At the LDA on r²SCAN+rVV10 geometries level, a free-standing (001) slab of antipolar orthorhombic (Pbca) ZrO2 with 6 cation layers (planes indexed in a 10.1 × 5.3 × 5.1 Å lattice, strained by +3% along both in-plane axes, bare surfaces) (remark: not checked against measurements) shows a surface energy (mean of both faces, relative to the equally strained crystal) of 1.73 J m⁻², a ΔE vs. unstrained bulk m-phase (P21/c) of 667.9 meV per cation, an energy of the corresponding bulk at the same strain with respect to unstrained monoclinic (P21/c) bulk of 161.1 meV per cation and a vacuum-level difference ΔE_vac between the two sides (absolute value) of 0.00 eV.